Simulation summary

Mg substituting for Al at the (112)[1-10] symmetric tilt grain boundary in θ-CuAl2, substituting on the most open Al site, one solute atom per 0.83 nm²
functional: r2SCAN
remark: not checked against measurements
segregation energy from a substitutional site in bulk CuAl2 (negative if bound): -0.26 eV

Si substituting for Al at the coincidence interface of Al-terminated θ-CuAl2(001) with O-terminated α-quartz SiO2(0001), solute substitution for Al at a distance of 1.5 Å from the interface plane, one solute per 1.08 nm², 3:5 surface-cell coincidence, 15° rotation, strain on SiO₂ 3.5% and -0.4%
functional: r2SCAN
remark: not checked against measurements; an idealized interface, with no sites tried inside the SiO2; the partner has distorted
segregation energy from a substitutional site in bulk CuAl2 (negative if bound): -0.44 eV